First-principles data

## 4L GaSe (AbbA/BaaB/AbbA/BaaB), stacking written from the bottom layer up, anion sites capitalized
HSE06 on r2SCAN+rVV10 geometries results
remark: not checked against measurements
CBM weight on layer 1 from the bottom: 19 %
CBM weight on layer 2 from the bottom: 31 %
CBM weight on layer 3 from the bottom: 31 %
CBM weight on layer 4 from the bottom: 19 %

## a 4-layer stack of GaS in AbbA BccB CbbC BaaB stacking, sites lettered from the bottom, anions in capitals
HSE06 on r2SCAN+rVV10 geometries results
remark: not checked against measurements
CBM weight on layer 1 from the bottom: 10 %
CBM weight on layer 2 from the bottom: 42 %
CBM weight on layer 3 from the bottom: 40 %
CBM weight on layer 4 from the bottom: 8 %

## a 4-layer stack of MoSi2N4 in AbBcBbA CaAbAaC AbBcBbA BcCaCcB stacking, sites lettered from the bottom, anions in capitals
HSE06 on r2SCAN+rVV10 geometries results
remark: not checked against measurements
CBM weight on layer 1 from the bottom: 0.00 %
CBM weight on layer 2 from the bottom: 0.00 %
CBM weight on layer 3 from the bottom: 0.00 %
CBM weight on layer 4 from the bottom: 100 %